{"formula": "Fm-3m SrF2(111) on F-43m GaAs(111)B, fit 2", "xc": "r2SCAN+rVV10 with HSE06 band edges", "valence offset (film less substrate) [eV]": -5.43, "conduction offset (film less substrate) [eV]": 2.33}
{"formula": "cubic CaF2(110)/PuBr3-type DyCl3(010) heterointerface, coincidence cell 2", "xc": "r2SCAN+rVV10 with HSE06 band edges", "remark": "4f levels left out", "valence offset (film less substrate) [eV]": -0.468, "conduction offset (film less substrate) [eV]": 4.24}
{"formula": "F-43m GaAs(111)A on P-3m1 BaMg2Sb2(0001), fit 2", "xc": "r2SCAN+rVV10 with HSE06 band edges", "valence offset (film less substrate) [eV]": 0.128, "conduction offset (film less substrate) [eV]": 0.268}
{"formula": "hexagonal WSe2(0001)/tetragonal AlInP2(112) [zincblende (110)] heterointerface", "xc": "r2SCAN+rVV10 with HSE06 band edges", "valence offset (film less substrate) [eV]": 0.701, "conduction offset (film less substrate) [eV]": -0.0699}
{"formula": "Pm-3m CsCl(110) on Fd-3m ZnCr2O4(110)", "xc": "r2SCAN+rVV10 with HSE06 band edges", "valence offset (film less substrate) [eV]": -0.899, "conduction offset (film less substrate) [eV]": 1.43}
{"formula": "P42/mnm SnO2(100) on F-43m InSb(110)", "xc": "r2SCAN+rVV10 with HSE06 band edges", "valence offset (film less substrate) [eV]": -3.10, "conduction offset (film less substrate) [eV]": -0.335}
{"formula": "trigonal CaSb2O6(10-12)/4H SiC(11-20) heterointerface", "xc": "r2SCAN+rVV10 with HSE06 band edges", "valence offset (film less substrate) [eV]": -3.84, "conduction offset (film less substrate) [eV]": -2.18}
{"formula": "cubic MgSe(100)/tetragonal InGaP2(100) [zincblende (110)] heterointerface", "xc": "r2SCAN+rVV10 with HSE06 band edges", "valence offset (film less substrate) [eV]": -0.899, "conduction offset (film less substrate) [eV]": -0.143}
{"formula": "rhombohedral Al2O3(0001)/rhombohedral Sb2Te2Se(0001) heterointerface", "xc": "r2SCAN+rVV10 with HSE06 band edges", "valence offset (film less substrate) [eV]": -2.48, "conduction offset (film less substrate) [eV]": 5.51}
{"formula": "cubic ScN(100)/triclinic HfZrO4(001) [baddeleyite (001)] heterointerface", "xc": "r2SCAN+rVV10 with HSE06 band edges", "valence offset (film less substrate) [eV]": 2.17, "conduction offset (film less substrate) [eV]": -2.28}
{"formula": "chalcopyrite CaGeN2(110)/tetragonal CaMoO4(001) heterointerface", "xc": "r2SCAN+rVV10 with HSE06 band edges", "valence offset (film less substrate) [eV]": 1.89, "conduction offset (film less substrate) [eV]": 1.08}
{"formula": "zircon-type YVO4(100)/zircon-type TbVO4(100) heterointerface", "xc": "r2SCAN+rVV10 with HSE06 band edges", "remark": "4f levels left out", "valence offset (film less substrate) [eV]": -0.0130, "conduction offset (film less substrate) [eV]": -0.0142}
{"formula": "6H SiC(0001)B/orthorhombic Zn2SnO4(101) [spinel (111)] heterointerface", "xc": "r2SCAN+rVV10 with HSE06 band edges", "valence offset (film less substrate) [eV]": 2.31, "conduction offset (film less substrate) [eV]": 2.41}
{"formula": "tetragonal SnO2(110)/tetragonal GeO2(100) heterointerface", "xc": "r2SCAN+rVV10 with HSE06 band edges", "valence offset (film less substrate) [eV]": 0.0381, "conduction offset (film less substrate) [eV]": -0.859}
{"formula": "cubic CeO2(110)/monoclinic Ga2Se3(010) heterointerface", "xc": "r2SCAN+rVV10 with HSE06 band edges", "valence offset (film less substrate) [eV]": -2.47, "conduction offset (film less substrate) [eV]": -1.05}
{"formula": "InSe(0001) (P6_3/mmc)/trigonal La2O3(0001) heterointerface", "xc": "r2SCAN+rVV10 with HSE06 band edges", "valence offset (film less substrate) [eV]": 0.548, "conduction offset (film less substrate) [eV]": -3.60}